formula  space group  method  R at λ = 450 nm [%]  R at λ = 550 nm [%]  R at λ = 633 nm [%]  R at λ = 650 nm [%]
Ca₂RuAl₃  No. 166  DFT-r2SCAN  56  56  55  54
Zr₂FeZn  No. 123  DFT-r2SCAN  50  48  49  49
DyNiGe₃  No. 65  DFT-r2SCAN  50  54  56  57
BaCuAg  I-4m2  DFT-r2SCAN  48  60  67  67
Zr₂IrSi₂  No. 71  DFT-r2SCAN  45  49  50  50
ScZr₂Zn  No. 71  DFT-r2SCAN  58  56  57  58
stage-2 LiC₁₂  -  r2SCAN+rVV10  14  14  23  26
Hf₂VIr₃  No. 166  DFT-r2SCAN  60  58  58  59
YCu₆In₆  No. 71  DFT-r2SCAN  65  63  59  58
Ba2NiCuZn6  Fm-3m  DFT-r2SCAN  59  61  54  53
RhPd₃Ge₄  No. 6  DFT-r2SCAN  52  52  51  51
Sb2Br9  P-3m1  r2SCAN+rVV10  10  7  12  12
Sr₄Mg₃  No. 139  DFT-r2SCAN  62  69  68  68
Sc₅ZrAg₄  No. 123  DFT-r2SCAN  42  44  49  51
Y2Zn3Ge4  Cmce  DFT-r2SCAN  58  58  61  61
D019 Fe₃Ge  No. 194  DFT-r2SCAN  53  54  55  55
SrMg₄Cu  No. 51  DFT-r2SCAN  76  77  73  73
CaMg₂Zn₃  No. 194  DFT-r2SCAN  77  77  78  78
ZnGa5O8  F-43m  DFT-r2SCAN  4  1  11  16
Ca₂Zn₃GaGe₄  No. 115  DFT-r2SCAN  56  55  57  57
Ni₃PtGa₃Al  No. 146  DFT-r2SCAN  51  52  50  50
CaTi₄Ir₅  No. 123  DFT-r2SCAN  52  51  52  51
NbV₄Mo₃  No. 47  DFT-r2SCAN  56  61  60  60
MgAu₄Ga  No. 65  DFT-r2SCAN  68  65  73  74